Simulation summary

Mg8Ga2Sn [C2/m]
functional: DFT-r2SCAN
reflectivity at 450 nm: 77 %
reflectivity at 550 nm: 75 %
reflectivity at 633 nm: 72 %
reflectivity at 650 nm: 71 %